{"formula": "H interstitial in amorphous In-W-O (In:W = 5:1)", "xc": "HISS", "remark": "a learned potential made the glass; not checked against measurements; single trapped electrons weren't searched, and may be lower in hybrids", "standard deviation across samples of the (+1/-1) charge transition level, using the most stable site for each charge state (hydride only for charge -1) [eV]": 0.10, "standard deviation across samples of the thermodynamic (+1/-1) transition level, each charge state at its most stable site [eV]": 0.16}